r2SCAN run on LaMgGe (#129), (001) slab, La termination above Ge finished: outward shift δz of outer La atoms with respect to mid-slab = -0.02 angstrom
r2SCAN+rVV10 run on LiBaSb (P63/mmc), (10-10) surface, ending in half a plane of Ba over LiSb finished: outward shift δz of outer Ba atoms with respect to mid-slab = -0.74 angstrom
r2SCAN+U run on MgV₂O₄ (#88), (101) slab, half a layer of V termination above Mg finished: outward shift δz of outer V atoms with respect to mid-slab = -0.11 angstrom
r2SCAN+U run on Sn₂MoO₆ (#136), (001) slab, SnO₂ termination above MoO₂ finished: outward shift δz of outer O atoms with respect to mid-slab = -0.38 angstrom, outward shift δz of outer Sn atoms with respect to mid-slab = 0.17 angstrom
r2SCAN run on BaPt₂InSn (#11), (010) slab, BaPt₂InSn termination above BaPt₂InSn finished: outward shift δz of outer Ba atoms with respect to mid-slab = -0.03 angstrom, outward shift δz of outer Pt atoms with respect to mid-slab = -0.21 angstrom, outward shift δz of outer In atoms with respect to mid-slab = -0.01 angstrom, outward shift δz of outer Sn atoms with respect to mid-slab = 0.25 angstrom
r2SCAN run on Mg₇Zr (#139), (101) slab, half a layer of Mg termination above Mg, Mg, Mg and Zr finished: outward shift δz of outer Mg atoms with respect to mid-slab = -0.22 angstrom
r2SCAN run on Sc₄GeTe₃ (#139), (101) slab, half a layer of ScTe termination above Te finished: outward shift δz of outer Sc atoms with respect to mid-slab = -0.50 angstrom, outward shift δz of outer Te atoms with respect to mid-slab = 0.16 angstrom
r2SCAN run on PrAl3(BO3)4 (C2/c), (11-1) surface, ending in 2 O over O, Al, O and B3O2 finished: outward shift δz of outer O atoms with respect to mid-slab = -0.09 angstrom
r2SCAN run on PtZn₂Ga (#194), (0001) slab, Zn termination above PtGa finished: outward shift δz of outer Zn atoms with respect to mid-slab = -0.27 angstrom